{"compound": "ordered CsK₀.₅Rb₀.₅PtC₂", "space_group": "No. 8", "method": "hybrid DFT (HSE06)", "remark": "without LO-TO splitting", "ω_max(Γ) [cm⁻¹]": 1890}
{"compound": "Al2 Au1 Ni1 Ti2", "space_group": "No. 187", "method": "DFT (LDA)", "remark": "doubtful: it includes the strain energy of another functional's geometry", "E_f [eV per atom]": -0.51}